crystal & system & theory & formation energy with Fermi level at valence band top (charge +3) [eV] & formation energy with Fermi level at valence band top (charge +2) [eV] & formation energy with Fermi level at valence band top (charge +1) [eV] & formation energy with Fermi level at valence band top (charge 0) [eV] & formation energy with Fermi level at valence band top (charge -1) [eV] & formation energy with Fermi level at valence band top (charge -2) [eV] \\
\hline
tetragonal As2O5 & arsenic-site vacancy, Wyckoff 4a, (x, y, z) = (0.1, 0.1, 0), μ_i fixed by the compound's decomposition products & r²SCAN with HSE06 band edges & 4.48 & 5.48 & 6.56 & 8.33 & 10.68 & 13.88 \\